MoIr, (110)-oriented slab, approx. thickness: 10 Å, orientation: {100} (parent cubic basis), substitution: Co for outermost Ir / vdW-DF / E$_{vac}$ − E$_F$: 3.86 eV
HfTaSe$_2$Te$_2$ (Cm), 2D sheet, 2L / r2SCAN (remark: doubtful) / E$_{vac}$ − E$_F$: 4.51 eV
MgPd$_3$Cu$_2$(10$\bar{1}$0) (P$\bar{3}$m1), 3.7 Å slab / LDA (remark: doubtful: the k-mesh, or the interpolation on it, may be too coarse) / E$_{vac}$ − E$_F$: 4.84 eV
Sc$_5$Co$_4$Pd(110) (P4/mmm), 8.7 Å slab / HSE06 / E$_{vac}$ − E$_F$: 3.81 eV
PdAuNiSn$_2$(11$\bar{2}$0) (P3m1), 6.5 Å slab / r2SCAN / E$_{vac}$ − E$_F$: 4.54 eV
Hf$_5$Mn$_4$Ru(110) (P4/mmm), 6.7 Å slab / r2SCAN / E$_{vac}$ − E$_F$: 4.24 eV
CuAl$_5$(101) (P4/mmm), 13.6 Å slab / HSE06 / E$_{vac}$ − E$_F$: 4.01 eV
α-AgAlO$_2$(10$\bar{1}$0), 5.0 Å slab / HSE06 (remark: doubtful) / E$_{vac}$ − E$_F$: 5.21 eV
LaIr2Ge2 (P4/nmm), (100) surface, 4.3 Å film / HSE06 / E$_{vac}$ − E$_F$: 4.02 eV
CrAs$_2$(100) (C2/m), 7.6 Å slab / PBEsol / E$_{vac}$ − E$_F$: 4.68 eV
Mg2Y6C (C2/m), (001) surface, 22.7 Å film / v2-sregTM / E$_{vac}$ − E$_F$: 3.78 eV
TiSiSb, (100)-oriented slab, slab thickness of about 9 Å, indexed in the ordered cell, Ti atoms nearest the surface replaced with V / r2SCAN (remark: doubtful) / E$_{vac}$ − E$_F$: 4.56 eV
TiNbMnRu(110) (P4mm), 15.0 Å slab / PBEsol / E$_{vac}$ − E$_F$: 4.57 eV
Zr$_2$ZnIn(100) (I4/mmm), 10.8 Å slab / r2SCAN / E$_{vac}$ − E$_F$: 3.89 eV
Sc$_2$AsTe(11$\bar{2}$0) (R$\bar{3}$m), 13.8 Å slab / r2SCAN+rVV10 / E$_{vac}$ − E$_F$: 3.55 eV
Mn$_4$RhCo$_3$(100) (I4/mmm), 10.1 Å slab / PBEsol / E$_{vac}$ − E$_F$: 4.75 eV